Calculated properties

- Ga4GeSb2Se in I-42m: r²SCAN+rVV10 and r²SCAN (remark: signs depend on the cell's orientation) piezoelectric tensor component e14 0.37 C/m2, piezoelectric tensor component e36 0.35 C/m2
- triclinic Lu2V2O7 in P1: r²SCAN+U and HSE06 (remark: signs depend on the cell's orientation) piezoelectric tensor component e31 0.41 C/m2, piezoelectric tensor component e32 0.20 C/m2, piezoelectric tensor component e33 -0.56 C/m2, piezoelectric tensor component e34 0.25 C/m2, piezoelectric tensor component e35 0.52 C/m2, piezoelectric tensor component e36 -0.57 C/m2